First-principles data

HfZrV2C3N in P2/m | PET-OMAD-S (machine-learned potential) | Voigt–Reuss–Hill shear modulus 176.4 GPa | VRH-averaged elastic modulus E 430.5 GPa | largest normal-mode wavenumber at the simulation cell's Brillouin-zone center 681.6 cm⁻¹ | Hf2V2C3N–Zr2V2C3N mixing energy (R-3m endmembers as reference) 0.309 meV atom⁻¹ | VRH Poisson's ratio 0.220 | aggregate compressional wave velocity V_P 7.621 km/s
FeCoB in Ima2 | MACE-MPA-0 (machine-learned potential) | Voigt–Reuss–Hill shear modulus 150.3 GPa | VRH-averaged elastic modulus E 373.0 GPa | largest normal-mode wavenumber at the simulation cell's Brillouin-zone center 509.6 cm⁻¹ | Fe2B–Co2B mixing energy (I4/mcm endmembers as reference) -25.49 meV atom⁻¹ | VRH Poisson's ratio 0.240 | aggregate compressional wave velocity V_P 7.459 km/s
Au2Ag3In2 in C2/m | PET-MAD-S 1.6 (machine-learned potential) | Voigt–Reuss–Hill shear modulus 12.81 GPa | VRH-averaged elastic modulus E 36.42 GPa | VRH Poisson's ratio 0.422 | aggregate compressional wave velocity V_P 2.819 km/s | polycrystalline transverse sound velocity 1.036 km/s | θ_D from elastic constants 131.6 K
V4Co4SiGe3 in P-43m, no. 215 | SevenNet-l3i5 (machine-learned potential) | Voigt–Reuss–Hill shear modulus 29.56 GPa | VRH-averaged elastic modulus E 84.10 GPa | largest normal-mode wavenumber at the simulation cell's Brillouin-zone center 334.0 cm⁻¹ | VCoSi–VCoGe mixing energy (F-43m endmembers as reference) 2.237 meV atom⁻¹ | VRH Poisson's ratio 0.423 | aggregate compressional wave velocity V_P 5.702 km/s
Rh8Al5Ga3 in P1 | PET-OMAD-S+D3(BJ) (machine-learned potential) | Voigt–Reuss–Hill shear modulus 67.96 GPa | VRH-averaged elastic modulus E 183.0 GPa | largest normal-mode wavenumber at the simulation cell's Brillouin-zone center 376.5 cm⁻¹ | RhAl–RhGa mixing energy (P213 endmembers as reference) 0.055 meV atom⁻¹ | VRH Poisson's ratio 0.346 | aggregate compressional wave velocity V_P 5.615 km/s
HgZnSTe in P-4m2, no. 115 | SevenNet-0 (machine-learned potential) | Voigt–Reuss–Hill shear modulus 10.24 GPa | VRH-averaged elastic modulus E 28.55 GPa | elastic stiffness constant C11 64.21 GPa | elastic stiffness constant C12 29.93 GPa | elastic stiffness constant C13 38.82 GPa | elastic stiffness constant C33 57.57 GPa
LaPt2Ge in Pnma, no. 62 | PET-OMat-S (machine-learned potential) | Voigt–Reuss–Hill shear modulus 24.76 GPa | VRH-averaged elastic modulus E 69.26 GPa | VRH Poisson's ratio 0.398 | aggregate compressional wave velocity V_P 3.452 km/s | polycrystalline transverse sound velocity 1.418 km/s | θ_D from elastic constants 175.2 K
TiTa2Nb2C4 in Cm, no. 8 | PET-OMat-S (machine-learned potential) | Voigt–Reuss–Hill shear modulus 146.6 GPa | VRH-averaged elastic modulus E 365.3 GPa | largest normal-mode wavenumber at the simulation cell's Brillouin-zone center 718.0 cm⁻¹ | TiNb4C4–TiTa4C4 mixing energy (I4/m endmembers as reference) -1.358 meV atom⁻¹ | VRH Poisson's ratio 0.246 | aggregate compressional wave velocity V_P 6.718 km/s
VMoNi8 in P4/m, no. 83 | MACE-MPA-0 (machine-learned potential) | Voigt–Reuss–Hill shear modulus 88.35 GPa | VRH-averaged elastic modulus E 232.8 GPa | largest normal-mode wavenumber at the simulation cell's Brillouin-zone center 232.8 cm⁻¹ | MoNi4–VNi4 mixing energy (I4/m endmembers as reference) 9.069 meV atom⁻¹ | VRH Poisson's ratio 0.318 | aggregate compressional wave velocity V_P 6.092 km/s
WPt8 in I4/mmm, no. 139 | EAM (force field) | Voigt–Reuss–Hill shear modulus 49.82 GPa | VRH-averaged elastic modulus E 140.0 GPa | elastic stiffness constant C11 331.4 GPa | elastic stiffness constant C12 189.5 GPa | elastic stiffness constant C13 223.1 GPa | elastic stiffness constant C33 286.0 GPa
La6Pt4NiAuIn6 in P-62m, no. 189 | PET-OMat-S (machine-learned potential) | Voigt–Reuss–Hill shear modulus 32.57 GPa | VRH-averaged elastic modulus E 85.77 GPa | elastic stiffness constant C11 116.0 GPa | elastic stiffness constant C12 46.24 GPa | elastic stiffness constant C13 67.12 GPa | elastic stiffness constant C33 112.3 GPa
La2Pt3PdSn2 in P3m1, no. 156 | MACE-MPA-0 (machine-learned potential) | Voigt–Reuss–Hill shear modulus 38.99 GPa | VRH-averaged elastic modulus E 102.2 GPa | elastic stiffness constant C11 165.2 GPa | elastic stiffness constant C12 89.15 GPa | elastic stiffness constant C13 53.92 GPa | elastic stiffness constant C33 114.7 GPa
Cd6Se4TeS in C222, no. 21 | Stillinger-Weber (force field) | Voigt–Reuss–Hill shear modulus 30.08 GPa | VRH-averaged elastic modulus E 75.81 GPa | largest normal-mode wavenumber at the simulation cell's Brillouin-zone center 344.1 cm⁻¹ | Cd3Se2Te–Cd3Se2S mixing energy (I-4m2 endmembers as reference) 3.019 meV atom⁻¹ | VRH Poisson's ratio 0.260 | aggregate compressional wave velocity V_P 4.052 km/s
TaTi3P4 in C2 | PET-OMat-S (machine-learned potential) | Voigt–Reuss–Hill shear modulus 77.85 GPa | VRH-averaged elastic modulus E 197.6 GPa | largest normal-mode wavenumber at the simulation cell's Brillouin-zone center 375.0 cm⁻¹ | TiP–TaP mixing energy (I41md endmembers as reference) -3.702 meV atom⁻¹ | VRH Poisson's ratio 0.269 | aggregate compressional wave velocity V_P 6.433 km/s
Zr2MoCu in P4/mmm | MACE-MPA-0 (machine-learned potential) | Voigt–Reuss–Hill shear modulus 44.31 GPa | VRH-averaged elastic modulus E 118.1 GPa | elastic stiffness constant C11 202.4 GPa | elastic stiffness constant C12 84.64 GPa | elastic stiffness constant C13 81.35 GPa | elastic stiffness constant C33 167.1 GPa
HfIrGe in P6_3mc, no. 186 | PET-OMat-S (machine-learned potential) | Voigt–Reuss–Hill shear modulus 49.50 GPa | VRH-averaged elastic modulus E 134.3 GPa | elastic stiffness constant C11 269.2 GPa | elastic stiffness constant C12 173.0 GPa | elastic stiffness constant C13 107.0 GPa | elastic stiffness constant C33 169.3 GPa
SrSbO2Cl in Cmcm, no. 63 | PBEsol | Voigt–Reuss–Hill shear modulus 28.02 GPa | VRH-averaged elastic modulus E 71.76 GPa | VRH Poisson's ratio 0.281 | aggregate compressional wave velocity V_P 4.281 km/s | polycrystalline transverse sound velocity 2.364 km/s
ScNb2B6 in P6/mmm, no. 191 | PET-MAD-S 1.6 (machine-learned potential) | Voigt–Reuss–Hill shear modulus 187.8 GPa | VRH-averaged elastic modulus E 428.3 GPa | elastic stiffness constant C11 453.8 GPa | elastic stiffness constant C12 28.33 GPa | elastic stiffness constant C13 122.0 GPa | elastic stiffness constant C33 334.5 GPa
Sn4PtS8Se2 in P3m1 | PET-MAD-S 1.6+D3(BJ) (machine-learned potential) | Voigt–Reuss–Hill shear modulus 24.17 GPa | VRH-averaged elastic modulus E 60.94 GPa | elastic stiffness constant C11 132.4 GPa | elastic stiffness constant C12 45.13 GPa | elastic stiffness constant C13 16.81 GPa | elastic stiffness constant C33 38.74 GPa
rutile RuO2 | MACE-MPA-0 (machine-learned potential) | Voigt–Reuss–Hill shear modulus 71.20 GPa | VRH-averaged elastic modulus E 193.4 GPa | elastic stiffness constant C11 261.1 GPa | elastic stiffness constant C12 187.8 GPa | elastic stiffness constant C13 203.7 GPa | elastic stiffness constant C33 368.8 GPa
Rb4IBr3F4 in Amm2, no. 38 | SevenNet-l3i5 (machine-learned potential) | Voigt–Reuss–Hill shear modulus 6.34 GPa | VRH-averaged elastic modulus E 16.89 GPa | largest normal-mode wavenumber at the simulation cell's Brillouin-zone center 282.4 cm⁻¹ | RbIF–RbBrF mixing energy (I4/mmm endmembers as reference) -5.134 meV atom⁻¹ | VRH Poisson's ratio 0.333 | aggregate compressional wave velocity V_P 2.604 km/s
Ni3Cu7 in C2/m, no. 12 | EAM (force field) | Voigt–Reuss–Hill shear modulus 58.21 GPa | VRH-averaged elastic modulus E 154.7 GPa | VRH Poisson's ratio 0.329 | aggregate compressional wave velocity V_P 5.093 km/s | polycrystalline transverse sound velocity 2.572 km/s | θ_D from elastic constants 378.0 K
LuCl2Br in C2/m, no. 12 | PET-MAD-S 1.6+D3(BJ) (machine-learned potential) | Voigt–Reuss–Hill shear modulus 5.96 GPa | VRH-averaged elastic modulus E 15.62 GPa | largest normal-mode wavenumber at the simulation cell's Brillouin-zone center 260.1 cm⁻¹ | VRH Poisson's ratio 0.310
NiCu8 in I4/mmm | PET-OMat-S (machine-learned potential) | Voigt–Reuss–Hill shear modulus 54.38 GPa | VRH-averaged elastic modulus E 145.6 GPa | elastic stiffness constant C11 243.9 GPa | elastic stiffness constant C12 77.05 GPa | elastic stiffness constant C13 131.5 GPa | elastic stiffness constant C33 188.8 GPa
Ce6CoSn2 in P-62m | PET-OMat-S (machine-learned potential) | Voigt–Reuss–Hill shear modulus 17.04 GPa | VRH-averaged elastic modulus E 44.42 GPa | elastic stiffness constant C11 70.15 GPa | elastic stiffness constant C12 32.83 GPa | elastic stiffness constant C13 30.91 GPa | elastic stiffness constant C33 35.62 GPa
MgCd3S2Te2 in Cm, no. 8 | PBEsol | Voigt–Reuss–Hill shear modulus 15.21 GPa | VRH-averaged elastic modulus E 41.31 GPa | VRH Poisson's ratio 0.358 | aggregate compressional wave velocity V_P 3.726 km/s | polycrystalline transverse sound velocity 1.753 km/s
Br4I3Cl in Imm2, no. 44 | rev-vdW-DF2 | Voigt–Reuss–Hill shear modulus 6.15 GPa | VRH-averaged elastic modulus E 15.77 GPa | largest normal-mode wavenumber at the simulation cell's Brillouin-zone center 203.9 cm⁻¹ | BrCl–BrI mixing energy (Cmcm endmembers as reference) -9.036 meV atom⁻¹ | VRH Poisson's ratio 0.281
Hf4NiPtSi6 in Fmm2, no. 42 | PET-OMat-S (machine-learned potential) | Voigt–Reuss–Hill shear modulus 63.36 GPa | VRH-averaged elastic modulus E 167.6 GPa | largest normal-mode wavenumber at the simulation cell's Brillouin-zone center 502.0 cm⁻¹ | Hf2NiSi3–Hf2PtSi3 mixing energy (Fmmm endmembers as reference) 1.795 meV atom⁻¹ | VRH Poisson's ratio 0.323 | aggregate compressional wave velocity V_P 4.990 km/s
Co3Ag2Cu2 in R3m, no. 160 | MACE-MPA-0 (machine-learned potential) | Voigt–Reuss–Hill shear modulus 49.78 GPa | VRH-averaged elastic modulus E 132.6 GPa | elastic stiffness constant C11 235.0 GPa | elastic stiffness constant C12 113.4 GPa | elastic stiffness constant C13 71.75 GPa | elastic stiffness constant C33 210.2 GPa
AuAg4 in R-3m | PET-OMAD-S (machine-learned potential) | Voigt–Reuss–Hill shear modulus 39.05 GPa | VRH-averaged elastic modulus E 106.0 GPa | elastic stiffness constant C11 184.1 GPa | elastic stiffness constant C12 100.1 GPa | elastic stiffness constant C13 87.04 GPa | elastic stiffness constant C33 193.5 GPa
Sc5NO5 in C2/m, no. 12 | SevenNet-0 (machine-learned potential) | Voigt–Reuss–Hill shear modulus 71.61 GPa | VRH-averaged elastic modulus E 184.4 GPa | VRH Poisson's ratio 0.287 | aggregate compressional wave velocity V_P 7.701 km/s | polycrystalline transverse sound velocity 4.207 km/s | θ_D from elastic constants 611.9 K
Sc4Ag2CuAl in R-3m, no. 166 | PET-OMat-S (machine-learned potential) | Voigt–Reuss–Hill shear modulus 33.11 GPa | VRH-averaged elastic modulus E 87.28 GPa | elastic stiffness constant C11 133.9 GPa | elastic stiffness constant C12 61.90 GPa | elastic stiffness constant C13 44.24 GPa | elastic stiffness constant C33 149.9 GPa